Simulation summary

formula  space group  theory  heat capacity per unit mass at constant volume and 298 K [J/g·K]
niobium pentoxide  P2₁2₁2₁  r²SCAN  0.487